Computed values

PBEsol+DMFT predicts that orthorhombic titanium(II) chloride (TiCl2) (Fmm2) (-0.5% biaxial strain in the (010) plane) has a maximum long-time d-shell magnetic moment in the paramagnetic phase of 0.000 μ_B and a largest instantaneous d-shell moment m_inst of 1.545 μ_B.